DFT results

Formula, System, Functional, Remark, Result
bond scission of adsorbed RuO(OH) that gives RuO2* and H* on ruthenium (10-11), -, harmonic transition-state theory on optB88-vdW//rev-vdW-DF2, the same calculation in rev-vdW-DF2 missed its lab check on barriers, lg(k_fwd/s⁻¹) at 200 °C 4.5; lg(k_fwd/s⁻¹) at 300 °C 6.1; lg(k_fwd/s⁻¹) at 400 °C 7.2; log10 of the backward rate constant in site⁻¹ s⁻¹ at 300 °C and unit coverages 2.9
bond scission of adsorbed AlF3 that gives AlF2* and F* on tungsten (110), -, harmonic transition-state theory on RPBE//rev-vdW-DF2, -, lg(k_fwd/s⁻¹) at 200 °C 6.1; lg(k_fwd/s⁻¹) at 300 °C 7.2; lg(k_fwd/s⁻¹) at 400 °C 8.0; log10 of the backward rate constant in site⁻¹ s⁻¹ at 300 °C and unit coverages 10.7; log10 of the reactive sticking coefficient at 300 °C 0.0
surface reaction Al(C2H5)(acac)(ads) → Al(C2H5)(ads) + acac(ads) on Al/Sc-terminated Al3Sc(111), acac: acetylacetonate, harmonic transition-state theory on RPBE//rev-vdW-DF2, the saddle has no imaginary mode on a rigid slab, lg(k_fwd/s⁻¹) at 200 °C 7.3; lg(k_fwd/s⁻¹) at 300 °C 8.4; lg(k_fwd/s⁻¹) at 400 °C 9.1; log10 of the backward rate constant in site⁻¹ s⁻¹ at 300 °C and unit coverages 4.3
bond scission of adsorbed Si2H6 that gives SiH3SiH2* and H* on copper (111), -, harmonic transition-state theory on RPBE//rev-vdW-DF2, an adsorbate has partly split; it probably has a faster way to split, lg(k_fwd/s⁻¹) at 200 °C 12.3; lg(k_fwd/s⁻¹) at 300 °C 12.5; lg(k_fwd/s⁻¹) at 400 °C 12.7
the reaction Ir(MeCp)(cod)* → Ir(cyclo[C(CH2)CHCHCHCH])(cod)* + H* on Ir(211), "cod: 1,5-cyclooctadiene", harmonic transition-state theory on optB88-vdW//rev-vdW-DF2, the same calculation in rev-vdW-DF2 missed its lab check on barriers, lg(k_fwd/s⁻¹) at 200 °C 7.0; lg(k_fwd/s⁻¹) at 300 °C 8.0; lg(k_fwd/s⁻¹) at 400 °C 8.8; log10 of the backward rate constant in site⁻¹ s⁻¹ at 300 °C and unit coverages -0.2; log10 of the reactive sticking coefficient at 300 °C 0.0
reaction of adsorbed MoO2Cl2 with adsorbed H to form adsorbed MoO2Cl and adsorbed HCl on the Si-terminated (110) facet of Mo5Si3, -, harmonic transition-state theory on optB88-vdW//rev-vdW-DF2, the same calculation in rev-vdW-DF2 missed its lab check on barriers, base-10 logarithm of the per-site forward rate constant in s⁻¹ at 200 °C and unit coverages -1.1; base-10 logarithm of the per-site forward rate constant in s⁻¹ at 300 °C and unit coverages 1.8; base-10 logarithm of the per-site forward rate constant in s⁻¹ at 400 °C and unit coverages 3.8; log10 of the backward rate constant in site⁻¹ s⁻¹ at 300 °C and unit coverages 9.0
CHNH2(a) → CHNH(a) + H(a) on CoAl(110)-Al/Co, -, harmonic transition-state theory on r²SCAN+rVV10//rev-vdW-DF2, the same calculation in rev-vdW-DF2 missed its lab check on barriers; the slab's lower magnetic state isn't used, lg(k_fwd/s⁻¹) at 200 °C 6.2; lg(k_fwd/s⁻¹) at 300 °C 7.5; lg(k_fwd/s⁻¹) at 400 °C 8.4; log10 of the backward rate constant in site⁻¹ s⁻¹ at 300 °C and unit coverages -3.0
bond scission of adsorbed MoOF3 that gives MoF3* and O* on molybdenum (110), -, harmonic transition-state theory on r²SCAN+rVV10//rev-vdW-DF2, the same calculation in rev-vdW-DF2 missed its lab check on barriers; the saddle has no imaginary mode on a rigid slab; an earlier saddle may be higher, lg(k_fwd/s⁻¹) at 200 °C 9.3; lg(k_fwd/s⁻¹) at 300 °C 9.9; lg(k_fwd/s⁻¹) at 400 °C 10.3; log10 of the backward rate constant in site⁻¹ s⁻¹ at 300 °C and unit coverages 5.6